DFT results

At the DFT (r2SCAN) level, P in place of Mo at the MoSi2(110) (tetragonal) / TiN(111) (Ti-terminated) coincidence interface (substituting on the most compressed Mo site, one solute atom per 0.71 nm², matched at 4:9 surface cells, rotated by 0.1°, TiN strained by 0.9% and 0.6%) (remark: not checked against measurements; an idealized interface, with no sites tried inside the TiN) shows a bulk-to-segregation-site energy difference for the solute, substitutional in bulk MoSi2 as reference (negative = exothermic segregation) of -0.50 eV. At the DFT (r2SCAN) level, W substituting for Mo at the (114)[1-10] symmetric tilt grain boundary in C11b MoSi2 (substituting for Mo 0.5 Å from the boundary plane, one solute atom per 0.81 nm²) (remark: not checked against measurements) shows a bulk-to-segregation-site energy difference for the solute, substitutional in bulk MoSi2 as reference (negative = exothermic segregation) of 0.02 eV.